First-principles data

Calculations on Al1 As2 Ga1 In2 P2 (Pm) with DFT-LDA yield an E_mix (ref. InGaPAs and InAlPAs, both Pmn21) of 0.584 meV per atom.